Within r2SCAN, Al3O4F in Cmcm, no. 63 is found to have a density of 3.36 g/cm³ and a cohesive energy of 6.16 eV/atom.
SrTlCl3 in Pnma, no. 62 was studied in r2SCAN+rVV10, where its density equals 4.25 g/cm³ and its cohesive energy equals 3.85 eV/atom.
When MoO3 (orthorhombic, Pnma) is measured, the density is 4.69 g/cm³ and the cohesive energy is 2136 kJ/mol, or 5.535 eV per atom (atomization energy at 0 K). Within r2SCAN, MoO3 in R3c, no. 161 is found to have a density of 4.44 g/cm³, an energy above competing phases of 14 meV/atom and a cohesive energy of 5.59 eV/atom.
Ni2CuSn in Fm-3m was studied in HSE06, where its density equals 9.57 g/cm³.
Zr2O in P-31m, no. 162 was studied in r2SCAN, where its density equals 6.91 g/cm³, its energy above competing phases equals -3 meV/atom, its cohesive energy equals 6.73 eV/atom and its states at Fermi level equals 0.33 per eV per atom.
Co2Sr3O6 in C2/m, no. 12 was studied in r2SCAN+U, where its density equals 5.29 g/cm³ and its energy above competing phases equals 26 meV/atom.
Within r2SCAN, Ti6RhGa in Pmna is found to have a density of 5.99 g/cm³, an energy above competing phases of 10 meV/atom, a cohesive energy of 4.96 eV/atom and a states at Fermi level of 0.82 per eV per atom.
Within r2SCAN, Hf4La3RbSb2Te2O24 in P1, no. 1 is found to have a density of 7.14 g/cm³, an energy above competing phases of 31 meV/atom and a cohesive energy of 5.95 eV/atom.
Within r2SCAN+rVV10, Sc7PbB12Bi in P3m1 is found to have a density of 5.50 g/cm³, an energy above competing phases of 74 meV/atom, a cohesive energy of 6.07 eV/atom and a states at Fermi level of 0.38 per eV per atom.
thortveitite-type In2Ge2O7 was studied in r2SCAN, where its density equals 5.66 g/cm³, its energy above competing phases equals -5 meV/atom and its cohesive energy equals 4.79 eV/atom.
ordered In0.5Ga0.5Se in P63mc, no. 186 was studied in r2SCAN+rVV10, where its density equals 5.27 g/cm³, its energy above competing phases equals 29 meV/atom and its cohesive energy equals 3.41 eV/atom.
Within r2SCAN, TaGaO4 in I41md, no. 109 is found to have a density of 8.03 g/cm³, an energy above competing phases of 40 meV/atom and a cohesive energy of 6.34 eV/atom.
Within r2SCAN, TaYPb2O6 in C2/c, no. 15 is found to have a density of 8.93 g/cm³ and a cohesive energy of 6.05 eV/atom.
Within r2SCAN, Al4Zr16C13S7 in P3m1, no. 156 is found to have a density of 5.48 g/cm³, an energy above competing phases of 35 meV/atom, a cohesive energy of 6.83 eV/atom and a states at Fermi level of 0.23 per eV per atom.
Within r2SCAN, RuBiS in Pbca, no. 61 is found to have a density of 9.73 g/cm³, an energy above competing phases of -6 meV/atom and a cohesive energy of 4.20 eV/atom.
WTeSe in P21/m, no. 11 was studied in r2SCAN+rVV10, where its density equals 9.04 g/cm³, its energy above competing phases equals 14 meV/atom, its cohesive energy equals 4.88 eV/atom and its states at Fermi level equals 0.20 per eV per atom.
V7MnAg7SiF48 in C2/m, no. 12 was studied in r2SCAN, where its density equals 3.76 g/cm³, its energy above competing phases equals 14 meV/atom and its cohesive energy equals 4.24 eV/atom.
W4Hf8C11 in P63/mmc, no. 194 (non-spin-polarized) was studied in r2SCAN, where its density equals 13.76 g/cm³, its cohesive energy equals 7.92 eV/atom and its states at Fermi level equals 0.242 per eV per atom.
CsAuUSe3 in Cmcm was studied in r2SCAN+rVV10, where its density equals 7.52 g/cm³, its energy above competing phases equals -31 meV/atom and its cohesive energy equals 4.38 eV/atom.
Within r2SCAN+rVV10, CuLaNaH5 in Ama2, no. 40 is found to have a density of 3.94 g/cm³, an energy above competing phases of 51 meV/atom and a cohesive energy of 3.03 eV/atom.
Within r2SCAN, Os2Dy5O12 in C2/m, no. 12 is found to have a density of 9.27 g/cm³ and an energy above competing phases of 4 meV/atom.
Within r2SCAN, Sr2La5Th5O18I3 in Cmcm is found to have a density of 6.49 g/cm³, an energy above competing phases of 79 meV/atom and a cohesive energy of 6.87 eV/atom.
Sr24WSi7O8 in Pm was studied in r2SCAN+rVV10, where its density equals 4.22 g/cm³, its energy above competing phases equals 114 meV/atom and its cohesive energy equals 4.16 eV/atom.
Within r2SCAN+rVV10, Na2Zr2In2N in P-3m1 is found to have a density of 5.15 g/cm³, an energy above competing phases of 107 meV/atom, a cohesive energy of 4.16 eV/atom and a states at Fermi level of 0.51 per eV per atom.
Within r2SCAN, YLuCaO4 in Pnma, no. 62 is found to have a density of 6.47 g/cm³, an energy above competing phases of 41 meV/atom and a cohesive energy of 6.77 eV/atom.
NbSbO5 in P21/c, no. 14 was studied in PBEsol, where its density equals 5.88 g/cm³ and its energy above competing phases equals -22 meV/atom.
AcSCl in Pbca, no. 61 was studied in r2SCAN+rVV10, where its density equals 5.34 g/cm³, its energy above competing phases equals 23 meV/atom and its cohesive energy equals 5.46 eV/atom.
Within r2SCAN, Ba8Hf8O23(O2) in Pmmm is found to have a density of 8.25 g/cm³, an energy above competing phases of 31 meV/atom and a cohesive energy of 6.91 eV/atom.
Within r2SCAN, Ta2Pb2O7 in C2, no. 5 is found to have a density of 9.72 g/cm³, an energy above competing phases of 52 meV/atom and a cohesive energy of 6.24 eV/atom.
Sn7PdSr16O32 in P2/m, no. 10 was studied in r2SCANh, where its density equals 5.78 g/cm³.
Within r2SCAN, Cd6La3Ca3NaAs6Se5 in P3m1, no. 156 is found to have a density of 5.32 g/cm³, an energy above competing phases of 49 meV/atom and a cohesive energy of 3.58 eV/atom.
SnHfB in R-3m, no. 166 was studied in r2SCAN, where its density equals 10.28 g/cm³, its cohesive energy equals 5.86 eV/atom and its states at Fermi level equals 0.169 per eV per atom.